Task: estimate the rev-vdW-DF2 result for Hf(HF)(NH)F/HfN(100) with mixed Hf/N termination (remark: some starts fell apart, so it may be short-lived).
Answer: shortest Hf–N bond length between adsorbate and surface 2.08 Å, nearest-neighbour distance from adsorbate Hf to surface Hf 3.07 Å, shortest F–Hf bond length between adsorbate and surface 2.23 Å, shortest N–Hf bond length between adsorbate and surface 2.15 Å, longest hafnium-fluorine bond length in the adsorbate 2.34 Å and r(F–H) within the adsorbate 0.98 Å